Simulation summary

GaAlAs2 (P-4m2) with Si on 6.25% of the Al sites (6.8×10²⁰ cm⁻³), ordered alloy, periodic array of neutral dopants, at the undoped r2SCAN lattice, no spin-orbit coupling by DFT-r2SCAN (remark: the same calculation in HSE06 missed its lab check) => calculated change in the band gap (undoped host with as many electrons in jellium) -0.003 eV
F-43m AlP host with sulfur incorporated at 1.56% of the phosphorus lattice positions (3.8×10²⁰ cm⁻³), neutral dopants in a periodic supercell, undoped r2SCAN lattice parameters, without SOC by HSE06 on r2SCAN geometries (remark: this method missed its lab check) => calculated change in the band gap (undoped host with as many electrons in jellium) -0.024 eV, optical effective mass (undoped host with as many electrons in jellium) 0.371 m_e, unscreened plasma energy (undoped host with as many electrons in jellium) 1.19 eV
Si:MgZnO2 (Pmc2₁) at [Si] = 6.6×10²⁰ cm⁻³, i.e. 3.12% of the Mg sites, neutral dopants arranged periodically in an ordered alloy, fixed undoped r2SCAN cell, without spin-orbit interaction by DFT-r2SCAN (remark: the same calculation in HSE06 missed its lab check) => calculated change in the band gap (undoped host with as many electrons in jellium) -0.030 eV, rise of the absorption edge (undoped host with as many electrons in jellium) 1.085 eV, optical effective mass (undoped host with as many electrons in jellium) 0.504 m_e, unscreened plasma energy (undoped host with as many electrons in jellium) 1.90 eV
2H-MoSe2 (space group P63/mmc) with V replacing 4.17% of the Mo atoms (6.7×10²⁰ cm⁻³), non-SOC calculation, bulk layered phase, ordered array of charge-neutral dopants, undoped lattice constants from r2SCAN+rVV10 by r2SCAN on r2SCAN+rVV10 geometries (remark: the same calculation in HSE06 missed its lab check) => calculated change in the band gap (undoped host with as many holes in jellium) 0.009 eV
GaAlAs2 (P-4m2) with a substitutional C concentration of 3.4×10²⁰/cm³ (1.56% of As lattice sites), neutral dopants arranged periodically in an ordered alloy, fixed undoped r2SCAN cell, without spin-orbit interaction by LAK on r2SCAN geometries (remark: the same calculation in HSE06 missed its lab check) => calculated change in the band gap (undoped host with as many holes in jellium) 0.004 eV, rise of the absorption edge (undoped host with as many holes in jellium) 0.156 eV, optical effective mass (undoped host with as many holes in jellium) 0.484 m_e, unscreened plasma energy (undoped host with as many holes in jellium) 0.988 eV
F-43m GaSb host with germanium incorporated at 1.56% of the gallium lattice positions (2.7×10²⁰ cm⁻³), periodic doping, neutral charge state, lattice vectors held at pristine r2SCAN+rVV10 values, SOC off by LAK on r2SCAN geometries (remark: the same calculation in HSE06 missed its lab check) => calculated change in the band gap (undoped host with as many electrons in jellium) -0.003 eV
wurtzite CdS (P63mc) with Br on 2.78% of the S sites (5.5×10²⁰ cm⁻³), periodic array of neutral dopants, at the undoped r2SCAN+rVV10 lattice, no spin-orbit coupling by TASK on r2SCAN geometries (remark: the same calculation in HSE06 missed its lab check) => calculated change in the band gap (undoped host with as many electrons in jellium) -0.049 eV, rise of the absorption edge (undoped host with as many electrons in jellium) 0.926 eV, optical effective mass (undoped host with as many electrons in jellium) 0.394 m_e, unscreened plasma energy (undoped host with as many electrons in jellium) 1.39 eV
BP:Se (F-43m, [Se] = 2.7×10²¹ cm⁻³, 6.25% of the P sublattice), neutral dopants in a periodic supercell, undoped r2SCAN lattice parameters, without SOC by HSE06 on r2SCAN geometries (remark: this method missed its lab check) => calculated change in the band gap (undoped host with as many electrons in jellium) -0.070 eV, optical effective mass (undoped host with as many electrons in jellium) 0.426 m_e, unscreened plasma energy (undoped host with as many electrons in jellium) 2.95 eV
InGaZnO4 (space group R3m) doped with 1.4×10²¹ cm⁻³ B on 11.1% of the Zn sites, periodically doped crystal, Ga and Zn segregated by layer, neutral dopants in a C_s configuration, cell held at the pristine r2SCAN size and shape, no spin-orbit interaction by HSE06 on r2SCAN geometries (remark: this method missed its lab check; another form is close in energy, and other methods may prefer it) => calculated change in the band gap (undoped host with as many electrons in jellium) -0.130 eV, rise of the absorption edge (undoped host with as many electrons in jellium) 1.257 eV, optical effective mass (undoped host with as many electrons in jellium) 0.443 m_e, unscreened plasma energy (undoped host with as many electrons in jellium) 2.06 eV
ZnO (P63mc) with La on 1.39% of the Zn sites (5.9×10²⁰ cm⁻³), periodic array of neutral dopants, at the undoped r2SCAN lattice, no spin-orbit coupling by DFT-r2SCAN (remark: the same calculation in HSE06 missed its lab check) => calculated change in the band gap (undoped host with as many electrons in jellium) -0.012 eV, rise of the absorption edge (undoped host with as many electrons in jellium) 0.947 eV, optical effective mass (undoped host with as many electrons in jellium) 0.395 m_e, unscreened plasma energy (undoped host with as many electrons in jellium) 1.43 eV
CdTe (F-43m) with Cl on 1.56% of the Te sites (2.3×10²⁰ cm⁻³), periodic array of neutral dopants, at the undoped r2SCAN+rVV10 lattice, no spin-orbit coupling by DFT-r2SCAN (remark: the same calculation in HSE06 missed its lab check) => calculated change in the band gap (undoped host with as many electrons in jellium) -0.005 eV, rise of the absorption edge (undoped host with as many electrons in jellium) 0.846 eV, optical effective mass (undoped host with as many electrons in jellium) 0.275 m_e, unscreened plasma energy (undoped host with as many electrons in jellium) 1.06 eV
AlP:Zn (F-43m, [Zn] = 1.5×10²¹ cm⁻³, 6.25% of the Al sublattice), neutral dopants in a periodic supercell, undoped r2SCAN lattice parameters, without SOC by TASK on r2SCAN geometries (remark: the same calculation in HSE06 missed its lab check) => calculated change in the band gap (undoped host with as many holes in jellium) 0.060 eV, optical effective mass (undoped host with as many holes in jellium) 0.658 m_e, unscreened plasma energy (undoped host with as many holes in jellium) 1.78 eV
AlAs (F-43m) with Si on 3.12% of the As sites (6.8×10²⁰ cm⁻³), periodic array of neutral dopants, at the undoped r2SCAN lattice, no spin-orbit coupling by LAK on r2SCAN geometries (remark: the same calculation in HSE06 missed its lab check) => calculated change in the band gap (undoped host with as many holes in jellium) 0.021 eV, optical effective mass (undoped host with as many holes in jellium) 0.571 m_e, unscreened plasma energy (undoped host with as many holes in jellium) 1.28 eV
GaP:Cd (F-43m, [Cd] = 1.5×10²¹ cm⁻³, 6.25% of the Ga sublattice), neutral dopants in a periodic supercell, undoped r2SCAN lattice parameters, without SOC by TASK on r2SCAN geometries (remark: the same calculation in HSE06 missed its lab check) => calculated change in the band gap (undoped host with as many holes in jellium) 0.047 eV, optical effective mass (undoped host with as many holes in jellium) 0.465 m_e, unscreened plasma energy (undoped host with as many holes in jellium) 2.14 eV
GaAlAs2 (P-4m2) with Si on 6.25% of the As sites (1.4×10²¹ cm⁻³), ordered alloy, periodic array of neutral dopants, at the undoped r2SCAN lattice, no spin-orbit coupling by DFT-r2SCAN (remark: the same calculation in HSE06 missed its lab check) => calculated change in the band gap (undoped host with as many holes in jellium) 0.026 eV, rise of the absorption edge (undoped host with as many holes in jellium) 0.409 eV, optical effective mass (undoped host with as many holes in jellium) 0.514 m_e, unscreened plasma energy (undoped host with as many holes in jellium) 1.92 eV
SiGe (F-43m) with Mg on 6.25% of the Ge sites (1.5×10²¹ cm⁻³), ordered alloy, periodic array of neutral dopants, at the undoped r2SCAN lattice, no spin-orbit coupling by TASK on r2SCAN geometries (remark: the same calculation in HSE06 missed its lab check) => calculated change in the band gap (undoped host with as many holes in jellium) 0.070 eV, optical effective mass (undoped host with as many holes in jellium) 0.367 m_e, unscreened plasma energy (undoped host with as many holes in jellium) 3.32 eV
2H-MoTe2:Ta (P63/mmc, [Ta] = 2.6×10²⁰ cm⁻³, 2% of Mo sites), non-SOC calculation, bulk layered phase, ordered array of charge-neutral dopants, undoped lattice constants from r2SCAN+rVV10 by r2SCAN on r2SCAN+rVV10 geometries (remark: the same calculation in HSE06 missed its lab check) => calculated change in the band gap (undoped host with as many holes in jellium) 0.003 eV
Si3Ge (P-4m2) with a substitutional B concentration of 3.8×10²⁰/cm³ (1.04% of Si lattice sites), ordered alloy, neutral dopants repeated periodically, site with 4 Si neighbors, r2SCAN lattice constants of the undoped host, site symmetry -42m, SOC neglected by DFT-r2SCAN (remark: the same calculation in HSE06 missed its lab check; another form is close in energy, and other methods may prefer it) => calculated change in the band gap (undoped host with as many holes in jellium) 0.008 eV, optical effective mass (undoped host with as many holes in jellium) 0.324 m_e, unscreened plasma energy (undoped host with as many holes in jellium) 1.27 eV
BAs:Ge (F-43m, [Ge] = 1.1×10²¹ cm⁻³, 3.12% of the As sublattice), neutral dopants in a periodic supercell, undoped r2SCAN lattice parameters, without SOC by TASK on r2SCAN geometries (remark: the same calculation in HSE06 missed its lab check) => calculated change in the band gap (undoped host with as many holes in jellium) 0.020 eV, optical effective mass (undoped host with as many holes in jellium) 0.312 m_e, unscreened plasma energy (undoped host with as many holes in jellium) 2.25 eV
F-43m CdTe host with sodium incorporated at 6.25% of the cadmium lattice positions (9.0×10²⁰ cm⁻³), periodic doping, neutral charge state, lattice vectors held at pristine r2SCAN+rVV10 values, SOC off by LAK on r2SCAN geometries (remark: the same calculation in HSE06 missed its lab check) => calculated change in the band gap (undoped host with as many holes in jellium) 0.014 eV, rise of the absorption edge (undoped host with as many holes in jellium) 0.385 eV, optical effective mass (undoped host with as many holes in jellium) 0.649 m_e, unscreened plasma energy (undoped host with as many holes in jellium) 1.39 eV
F-43m CdTe host with phosphorus incorporated at 6.25% of the tellurium lattice positions (9.0×10²⁰ cm⁻³), periodic doping, neutral charge state, lattice vectors held at pristine r2SCAN+rVV10 values, SOC off by TASK on r2SCAN geometries (remark: the same calculation in HSE06 missed its lab check) => calculated change in the band gap (undoped host with as many holes in jellium) 0.033 eV, rise of the absorption edge (undoped host with as many holes in jellium) 0.393 eV, optical effective mass (undoped host with as many holes in jellium) 0.646 m_e, unscreened plasma energy (undoped host with as many holes in jellium) 1.39 eV
α-Ga2O3 (R-3c) with Si on 6.25% of the Ga sites (2.6×10²¹ cm⁻³), periodic array of neutral dopants, at the undoped r2SCAN lattice, no spin-orbit coupling by TASK on r2SCAN geometries (remark: the same calculation in HSE06 missed its lab check) => calculated change in the band gap (undoped host with as many electrons in jellium) -0.072 eV, optical effective mass (undoped host with as many electrons in jellium) 0.537 m_e, unscreened plasma energy (undoped host with as many electrons in jellium) 2.58 eV
F-43m CdTe host with lithium incorporated at 1.56% of the cadmium lattice positions (2.3×10²⁰ cm⁻³), periodic doping, neutral charge state, lattice vectors held at pristine r2SCAN+rVV10 values, SOC off by DFT-r2SCAN (remark: the same calculation in HSE06 missed its lab check) => calculated change in the band gap (undoped host with as many holes in jellium) 0.007 eV, rise of the absorption edge (undoped host with as many holes in jellium) 0.168 eV, optical effective mass (undoped host with as many holes in jellium) 0.601 m_e, unscreened plasma energy (undoped host with as many holes in jellium) 0.720 eV
P6_3mc GaN with a substitutional Zr_Ga concentration of 6.1×10²⁰ cm⁻³ (1.39% of Ga sites), neutral dopants in a periodic supercell, undoped r2SCAN lattice parameters, without SOC by DFT-r2SCAN (remark: the same calculation in HSE06 missed its lab check) => calculated change in the band gap (undoped host with as many electrons in jellium) -0.012 eV, rise of the absorption edge (undoped host with as many electrons in jellium) 1.079 eV, optical effective mass (undoped host with as many electrons in jellium) 0.370 m_e, unscreened plasma energy (undoped host with as many electrons in jellium) 1.51 eV
P6_3mc ZnO with a substitutional I_O concentration of 5.9×10²⁰ cm⁻³ (1.39% of O sites), neutral dopants in a periodic supercell, undoped r2SCAN lattice parameters, without SOC by LAK on r2SCAN geometries (remark: the same calculation in HSE06 missed its lab check) => calculated change in the band gap (undoped host with as many electrons in jellium) -0.004 eV, rise of the absorption edge (undoped host with as many electrons in jellium) 0.920 eV, optical effective mass (undoped host with as many electrons in jellium) 0.398 m_e, unscreened plasma energy (undoped host with as many electrons in jellium) 1.43 eV
ZnO (P63mc) with As on 2.78% of the Zn sites (1.2×10²¹ cm⁻³), periodic array of neutral dopants, at the undoped r2SCAN lattice, site symmetry m, no spin-orbit coupling by DFT-r2SCAN (remark: the same calculation in HSE06 missed its lab check; another form is close in energy, and other methods may prefer it) => calculated change in the band gap (undoped host with as many electrons in jellium) -0.025 eV, rise of the absorption edge (undoped host with as many electrons in jellium) 1.335 eV, optical effective mass (undoped host with as many electrons in jellium) 0.469 m_e, unscreened plasma energy (undoped host with as many electrons in jellium) 1.86 eV
InN (P63mc) with Ge on 1.39% of the In sites (4.5×10²⁰ cm⁻³), periodic array of neutral dopants, at the undoped r2SCAN lattice, no spin-orbit coupling by TASK on r2SCAN geometries (remark: the same calculation in HSE06 missed its lab check) => calculated change in the band gap (undoped host with as many electrons in jellium) -0.024 eV, rise of the absorption edge (undoped host with as many electrons in jellium) 1.263 eV, optical effective mass (undoped host with as many electrons in jellium) 0.307 m_e, unscreened plasma energy (undoped host with as many electrons in jellium) 1.41 eV
cubic SrTiO3 (Pm-3m) with Cl on 1.23% of the O sites (6.2×10²⁰ cm⁻³), periodic array of neutral dopants, at the undoped r2SCAN lattice, no spin-orbit coupling by TASK on r2SCAN geometries (remark: the same calculation in HSE06 missed its lab check; forms that distort the whole host were lower) => calculated change in the band gap (undoped host with as many electrons in jellium) 0.059 eV, optical effective mass (undoped host with as many electrons in jellium) 0.746 m_e, unscreened plasma energy (undoped host with as many electrons in jellium) 1.07 eV
AlSb:Mg (F-43m, [Mg] = 1.1×10²¹ cm⁻³, 6.25% of the Al sublattice), periodic doping, neutral charge state, lattice vectors held at pristine r2SCAN+rVV10 values, SOC off by TASK on r2SCAN geometries (remark: the same calculation in HSE06 missed its lab check) => calculated change in the band gap (undoped host with as many holes in jellium) 0.039 eV, optical effective mass (undoped host with as many holes in jellium) 0.438 m_e, unscreened plasma energy (undoped host with as many holes in jellium) 1.84 eV